GaIn2LuO6 (space group No. 187) was studied in MACE-MPA-0 (machine-learned potential) (remark: without LO-TO splitting), where its top zone-centre optical mode equals 637 1/cm.
CaSb2Zn2 (space group No. 164) (under biaxial strain of +3% in the (0001) plane) was studied in LDA (remark: doubtful), where its strain energy per atom equals 14.48 meV per atom.
Within GGA-PBE, Ni3P5Y2 (space group No. 72) is found to have a total magnetic moment per atom of 0.0 Bohr magnetons per atom.
Br6Cs3La (space group No. 225) was studied in PET-OMAD-S (machine-learned potential) (remark: without LO-TO splitting), where its top zone-centre optical mode equals 160 1/cm.
Cd5S8Zn3 (space group No. 8) was studied in Stillinger-Weber (force field), where its lowest optical-branch frequency at the BZ center (negative for an imaginary mode) equals 60.88 1/cm.
Within PBE+D3(BJ), Ag2NPS4 (space group No. 8) (under biaxial strain of -0.8% in the (001) plane) is found to have a density of states N(E) averaged over approximately EF ± 0.2 eV of 0.405 states/eV per atom, a strain energy per atom of 0.322 meV per atom and a ⟨σ∥⟩ (tension positive) of -0.252 GPa.
Within GGA-PBE, CuFeO4Pt2 (space group No. 12) is found to have a lattice parameter along the a axis of 12.28 Å, a length of lattice vector b of 2.815 Å, a c-axis lattice parameter of 5.241 Å, a density of 10.66 g/cm³, a mean NN distance of 1.946 Å and a cell angle beta (conventional cell) of 99.48 deg.
Within GGA-PBE, CoCu3Sb2 (space group No. 99) (remark: doubtful) is found to have a density of 8.657 g/cm³, a mean NN distance of 2.591 Å, a lattice parameter along the a axis of 3.856 Å, a c-axis lattice parameter of 6.361 Å and an average distance from the Co site to its 9 nearest neighbors of 2.665 Å.